With HSE06 ΔSCF on r²SCAN geometries, we obtain for iodine replacing tellurium neighboring a vacancy on the cadmium sublattice in cadmium(II) telluride (CdTe) (charge -1, atom: Te with 3 Cd at 2.77 to 2.79 Å, 2.5 Å from the defect) (remark: such values missed their lab check, which had only other elements) a ΔE<sub>B</sub>(Te 3d) relative to the perfect crystal of -0.75 eV. With HSE06 ΔSCF on r²SCAN geometries, we obtain for antisite gallium on the antimony sublattice neighboring tellurium replacing antimony in gallium(III) antimonide (GaSb) (charge -1, atom: Te with 4 Ga at 2.73 to 2.85 Å, part of the defect) (remark: such values missed their lab check, which had only other elements; one k-point can split like atoms by about 0.3 eV) a ΔE<sub>B</sub>(Te 3d) relative to Te_Sb (q = +1) of -0.48 eV. Calculations on a substitutional platinum dopant neighboring a substitutional tellurium dopant in elemental silicon (Si) (charge 0, atom: Te with 1 Pt at 2.57 Å and 3 Si at 2.57 Å, part of the defect) with r²SCAN ΔSCF (remark: such values missed their lab check, which had only other elements; the ground state's spin is unsure; one k-point can split like atoms by about 0.3 eV) yield a ΔE<sub>B</sub>(Te 3d) relative to Te_Si (q = +2) of -1.12 eV, an initial-state Te 3d binding-energy shift with respect to the Te_Si defect with charge +2 of -1.15 eV and a final-state contribution to the Te 3d core-level shift relative to Te on the Si site in charge state +2 of 0.03 eV. With HSE06 ΔSCF on r²SCAN geometries, we obtain for tellurium replacing arsenic neighboring a hydrogen interstitial in gallium monoarsenide (GaAs) (charge 0, atom: Te with 4 Ga at 2.64 to 3.20 Å, part of the defect) (remark: such values missed their lab check, which had only other elements; one k-point can split like atoms by about 0.3 eV) a ΔE<sub>B</sub>(Te 3d) relative to Te_As (q = +1) of -0.65 eV.